Calculated properties

Calculations on a C atom (in a molecule with no bond to the surface; bonded to H, 2 C and Co; one of 5 alike) of intact adsorbed CoCp(CO)2 on amorphous SiO2 with 4.1 OH per nm² (coverage 0.69 per nm²) with r2SCAN ΔSCF on r2SCAN+rVV10 geometries (remark: not checked against measurements; one small patch, and a learned potential made the glass; the surface is metastable, as it has a lower form) yield a core-level C 1s binding-energy shift (relative to C bonded to H, 2 C and Co in gaseous CoCp(CO)2) of -0.54 eV, an initial-state part of the C 1s shift (relative to C bonded to H, 2 C and Co in gaseous CoCp(CO)2) of 0.21 eV and a final-state (screening) part of the C 1s shift (relative to C bonded to H, 2 C and Co in gaseous CoCp(CO)2) of -0.75 eV. Calculations on a C atom (in C5H13O2Si; bonded to 2 H, C and Si) of the adsorbed product of the step N-H* + Si(nPr)(OMe)3 → N-Si(nPr)(OMe)2* + MeOH on β-Si3N4(0001) surface with 6.0 NH2 and 6.0 NH groups per nm² (at a coverage of 0.67/nm²) with HSE06 ΔSCF on r2SCAN+rVV10 geometries (remark: not checked against measurements; the product may have lower forms) yield a core-level C 1s binding-energy shift (relative to C bonded to 2 H, C and Si in gaseous Si(nPr)(OMe)3) of -1.30 eV. Calculations on a C atom (in C3H7Si; bonded to 2 H and 2 C) of reacted Si(nPr)Cl3 (split into C3H7Si (on Mo) and 3 × Cl (on Mo)) on clean Mo(110) surface (at a coverage of 0.89/nm²) with r2SCAN ΔSCF on r2SCAN+rVV10 geometries (remark: not checked against measurements; other products may be lower; a charge-transfer final state, so the main line may lie higher) yield a core-level C 1s binding-energy shift (relative to C bonded to 2 H and 2 C in gaseous Si(nPr)Cl3, after adding the adsorbate-free surface's work function) of -1.69 eV and a final-state (screening) part of the C 1s shift (relative to C bonded to 2 H and 2 C in gaseous Si(nPr)Cl3, after adding the adsorbate-free surface's work function) of -1.68 eV. Calculations on a C atom (in C6H19N2Si, which has no bond to the surface; bonded to 3 H and Si; C-Si 1.84 Å) of reacted SiMe2(NMe2)2 (turned into C6H19N2Si (with H from the slab, with no bond to the surface)) on H-covered Ru(0001) (θ = 1 ML, fcc sites) (at a coverage of 0.99/nm²) with r2SCAN ΔSCF on r2SCAN+rVV10 geometries (remark: not checked against measurements; other products may be lower; the hole is probably overscreened in this small cell; a charge-transfer final state, so the main line may lie higher) yield a C 1s core-level shift relative to C bonded to 3 H and Si in gas-phase SiMe2(NMe2)2 after adding the work function of the adsorbate-free surface of 1.08 eV and a final-state (screening) part of the C 1s shift (relative to C bonded to 3 H and Si in gaseous SiMe2(NMe2)2, after adding the adsorbate-free surface's work function) of -1.38 eV. Calculations on a C atom (in C6H10; bonded to 3 H and C; one of 2 alike) of reacted 3-hexyne (inserted into a surface Si-Si bond) on (2×1)-reconstructed Si(100) surface with one Si–OH and one Si–H per dimer, all Si–OH on the same side of the row (at a coverage of 0.85/nm²) with HSE06 ΔSCF on r2SCAN+rVV10 geometries (remark: not checked against measurements; other products may be lower) yield a core-level C 1s binding-energy shift (relative to C bonded to 3 H and C in gaseous hexyne) of -1.18 eV. With HSE06 ΔSCF on r2SCAN+rVV10 geometries, we obtain for a C atom (bonded to 3 H and N; one of 8 alike) of intact adsorbed Zr(NMe2)4 on bare α-Al2O3(0001) (coverage 0.73 per nm²) (remark: not checked against measurements) a C 1s binding energy shift with respect to C bound to 3 H and one N in gas-phase TDMAZr of -0.20 eV. Calculations on a C atom (in C5H9O2; bonded to 4 C) of reacted tBuCOOH (split into C5H9O2 (on Hf) and H (on O)) on OH-terminated m-HfO2(-111) (terminal OH: 2.3 nm⁻², bridging OH: 2.3 nm⁻²) (at a coverage of 0.76/nm²) with PBEsol ΔSCF on r2SCAN+rVV10 geometries (remark: not checked against measurements; other products may be lower) yield a core-level C 1s binding-energy shift (relative to C bonded to 4 C in gaseous tBuCOOH) of -0.75 eV. With r2SCAN ΔSCF on r2SCAN+rVV10 geometries, we obtain for a C atom (bonded to 3 H and C) of intact adsorbed EtOH on bare NiAl(110) (coverage 1.08 per nm²) (remark: not checked against measurements; the hole is probably overscreened in this small cell) a core-level C 1s binding-energy shift (relative to C bonded to 3 H and C in gaseous EtOH, after adding the adsorbate-free surface's work function) of -0.30 eV and a final-state (screening) part of the C 1s shift (relative to C bonded to 3 H and C in gaseous EtOH, after adding the adsorbate-free surface's work function) of -1.83 eV. Calculations on a C atom (bonded to 1 O at 1.48 Å and 3 Si at 1.89 to 1.91 Å; 3.2 Å from the defect's centre; 0.8 Å into the 4H-SiC from the interface at the C face (000-1) of 4H-SiC) at a C dangling bond (backed by three Si) with added F (charge 0; at the interface at the C face (000-1) of 4H-SiC) in a stack of SiO2 on 4H-SiC(0001) and (000-1) (model 3) with HSE06 ΔSCF (remark: atoms' shifts narrowly missed their lab check; one small model of the interface) yield a C 1s binding energy shift with respect to the average in the interior of defect-free 4H-SiC of 1.71 eV. With PBEsol ΔSCF on r2SCAN+rVV10 geometries, we obtain for a C atom (in C3H9Si; bonded to 3 H and Si; one of 3 alike) of the adsorbed product of the step SiHMe3 → SiMe3* + H* on clean Ir(111) surface (at a coverage of 0.98/nm²) (remark: not checked against measurements; the product may have lower forms) a core-level C 1s binding-energy shift (relative to C bonded to 3 H and Si in gaseous SiHMe3, after adding the adsorbate-free surface's work function) of -1.45 eV. Calculations on a C atom (in C2H6N; bonded to 3 H and N; one of 2 alike) of the adsorbed product of the step Ta(NMe2)5 → Ta(NMe2)4* + NMe2* on InGaZnO4 (amorphous, bare surface) (at a coverage of 0.86/nm²) with HSE06 ΔSCF on r2SCAN+rVV10 geometries (remark: not checked against measurements; one small patch, and a learned potential made the glass; the product may have lower forms) yield a core-level C 1s binding-energy shift (relative to C bonded to 3 H and N in gaseous Ta(NMe2)5) of 0.46 eV.